Q: What does r2SCAN with HSE06's shift give for amorphous Ta₀.₉₃Si₀.₀₇O₂.₄₆ (remark: a learned potential made the glass)?
A: The calculated Tauc gap is 4.72 eV and the RI at 633 nm is 2.053.